Calculated properties

* GeSiO₄ [I4₁md], uniaxial strain ε = -0.5% along [110]: GGA-PBEsol volume 8.6 A^3/atom
* Bi₄S₃Te₃, two-dimensional structure, in-plane uniaxial ε = +2%, ⊥ shortest lattice translation: LDA calculated min. direct gap 1.143 eV